First-principles data

- MgAg<sub>2</sub>Zn<sub>4</sub> (Cm, #8): DFT (r2SCAN) mean Bader charge (Mg) 1.56 e, mean Bader charge (Ag) -0.71 e, mean Bader charge (Zn) -0.03 e
- BaGa<sub>3</sub> (P6<sub>3</sub>/mmc, #194): DFT (r2SCAN) mean Bader charge (Ba) 1.22 e, mean Bader charge (Ga) -0.41 e
- Ba3RhAu (P21/m): DFT (r2SCAN) mean Bader charge (Ba) 1.01 e, mean Bader charge (Rh) -1.63 e, mean Bader charge (Au) -1.39 e
- Y<sub>5</sub>Se<sub>2</sub>S<sub>5</sub> (C2/m, #12): DFT (r2SCAN) mean Bader charge (Y) 1.96 e, mean Bader charge (Se) -1.31 e, mean Bader charge (S) -1.44 e